At the r²SCAN+rVV10 on rescaled r²SCAN geometries level, migration of the I interstitial in RhSi (Pnma) (at rest I takes a site of Si and pushes that atom out) (remark: not checked against measurements; the lowest interstitial has a host atom off its site, which may take a high barrier to reach; the small cell strains the interstitial, raising its energy; the small cell strains the saddle, raising its energy; a lower path may have been missed) shows an Em along [010] (no ZPE) of 2.95 eV and a diffusion barrier along [010] with r2SCAN zero-point correction of 2.94 eV.